Task: estimate the r²SCAN result for As$_4$La$_2$PdRh$_3$ in #115.
Answer: Drude plasma frequency 3.45 eV, Fermi velocity v$_F$ (rms) 4.07 ×10⁵ m/s, ρ$_0$ × λ 17.9 ×10⁻¹⁶ Ω m², plasma frequency along the direction where it is lowest 2.32 eV, highest plasma frequency ω$_p$ in any direction 3.89 eV and resistivity–mean free path product along the best axis 14.3 ×10⁻¹⁶ Ω m²

Task: estimate the r²SCAN result for Al$_3$GaZn in #11.
Answer: Drude plasma frequency 9.67 eV, Fermi velocity v$_F$ (rms) 12.5 ×10⁵ m/s, ρ$_0$ × λ 6.94 ×10⁻¹⁶ Ω m², plasma frequency along the direction where it is lowest 8.52 eV, highest plasma frequency ω$_p$ in any direction 10.33 eV and resistivity–mean free path product along the best axis 6.14 ×10⁻¹⁶ Ω m²